Simulation summary

Formula	Space group	Case	Method	Result
anti-CdI2-type Ti₂O	-	+4.5% shear strain between [11-20] and [1-100]	GFN1-xTB (tight binding)	lowest optical phonon frequency at Γ (imaginary shown as negative) 154.7 cm-1
NiMg₃O₄	Pm3̄m, #221	+3% uniaxial strain along [110], other dimensions held	DFT-LDA	theoretical E_gap 0.6 eV